DFT results

| Crystal | Space group | Case | Functional | Remark | Energy of substitution [eV] |
|---|---|---|---|---|---|
| double perovskite NaLaFeWO₆ | - | Zr_La, 1 in 4 | r2SCAN meta-GGA | - | 1.76 |
| PbSnS2 | P-1 | Au substituting for Sn, 1 in 8 | r2SCAN meta-GGA | doubtful: the cells may differ in a second way, such as a distortion that only some of them made, so their differences needn't come from the stated change | 0.62 |
| Bi3 La8 Se1 Te4 | R3̄m | Sb_Bi, 1 in 6 | PET-OMat-S (machine-learned potential) | - | -0.58 |
| As1 Sn1 Te3 | - | Al_As in a sheet, 1 in 7 | PET-OMat-S (machine-learned potential) | - | -0.95 |
| 6R-TaS₂ | - | C_S (site 3 of 4), 1 in 16 | rVV10 | - | 3.15 |
| Au1 Ba6 Pd1 Pt2 | R3 | Ni_Pt (site 1 of 2), 1 in 6 | r2SCAN meta-GGA | - | 2.43 |
| Ga8 Rh1 Sc2 | Cmmm | Ta_Sc, 1 in 6 | BEEF-vdW | doubtful: it includes the strain energy of another functional's geometry | 1.97 |
| Ni1 Pd1 Sn1 Zr1 | F4̄3m | Nb_Zr, 1 in 8 | DFT (PBEsol) | doubtful | 1.41 |
| Ir2 Mo1 Rh1 | Cmcm | Cu_Rh, 1 in 8 | TM | doubtful: it includes the strain energy of another functional's geometry | 1.09 |
| Au1 Na3 O2 | P4₂/mnm | Cd_Au, 1 in 8 | r2SCAN meta-GGA | - | 0.92 |
| ordered AlP₀.₂Sb₀.₈ | Cm | Ge_P, 1 in 5 | r2SCAN meta-GGA | doubtful | 1.68 |
| Ca1 Rb2 Se4 Th1 | P2/m | Ce_Th, 1 in 4 | r2SCAN meta-GGA | - | 0.65 |
| Al5 Pd1 | I4/mcm | Sn_Al (9-fold site), 1 in 40 | r2SCAN meta-GGA | - | 0.52 |
| kesterite-type Cu₂ZnSnSe₄ | - | Nb_Cu (site 1 of 2), 1 in 10 | r2SCAN meta-GGA | - | 1.26 |
| CaMn2SnO6 | R3 | Cd substituting for Mn (site 2 of 2), 1 in 8 | HSE06 hybrid DFT | doubtful: two programs disagree under PBEsol | 1.81 |
| Ga1 Hf4 Zn1 | P4/mcc | Si_Ga, 1 in 4 | HSE06 hybrid DFT | - | -0.98 |
| Ge3 Ni1 Sr1 | I4mm | Fe_Ni, 1 in 5 | DFT (PBEsol) | - | 0.73 |
| Cr1 V3 | P4/mmm | Fe_Cr, 1 in 8 | r2SCAN meta-GGA | - | -0.50 |
| MnP-type WP | Pnma | Ag substituting for W, 1 in 16 | r2SCAN+SOC | - | 2.12 |
| Al4 O7 Sr1 | C2/c | Br_O (site 1 of 4), 1 in 28 | SevenNet-0 (machine-learned potential) | - | 4.90 |
| Mn2NiO8 | - | Ru substituting for Mn in a sheet, 1 in 6 | r2SCAN+rVV10 | - | 2.22 |
| CuAu-ordered CuInS₂ | P4̄m2 | Li_Cu, 1 in 8 | DFT (PBEsol) | - | -1.72 |
| Co1 O6 Sc2 Sn1 | R3 | S_O (site 1 of 2), 1 in 24 | HSE06 hybrid DFT | doubtful: the cell isn't fully relaxed | 3.76 |
| Y3Ni2AuIn3 | P31m | La substituting for Y, 1 in 9 | DFT (PBEsol) | - | 0.20 |
| Be3Zn3SeTe5 | P3m1 | Bi substituting for Te (site 5 of 5), 1 in 15 | DFT (PBEsol) | - | 1.70 |
| Mg3 Sr4 | Cmmm | Cu_Mg, 1 in 12 | DFT (PBEsol) | - | 0.86 |
| galena (PbS) | Fm-3m | Ru substituting for Pb, 1 in 16 | DFT (PBEsol) | - | 2.78 |
| Al9 Mo3 Ti4 | P4/mmm | Mg_Ti (site 2 of 3), 1 in 8 | MACE-MPA-0 (machine-learned potential) | - | 0.71 |
| Zr2TaNb3N6 | Pm | C substituting for N (next to 3 Nb and 3 Zr), 1 in 12 | DFT (PBEsol) | doubtful: it relaxed to a cell whose proportions differ from the given one's by over 8% | 1.68 |
| ε-FeSi | - | vanadium incorporated on the Si sublattice, 1 in 16 | SevenNet-l3i5 (machine-learned potential) | - | 0.69 |
| MgSiO₃ post-perovskite | - | Cr_Si, 1 in 12 | r2SCAN meta-GGA | - | 2.20 |
| Pt2 Si3 | P6₃/mmc | Ga_Si (6-fold site), 1 in 24 | HSE06 hybrid DFT | - | -0.65 |